Computed values

## Ti diffusion along the Σ17 (530)[001] symmetric tilt grain boundary in bcc Mo
PBEsol results
remark: the same calculation in r2SCAN missed its lab check
activation energy for migration of the Ti–vacancy pair on Mo sites along [001]: 1.74 eV
activation energy for migration of the Ti–vacancy pair on Mo sites along [3-50]: 1.82 eV
E_m^[001] (Ti interstitial/interstitialcy): 1.19 eV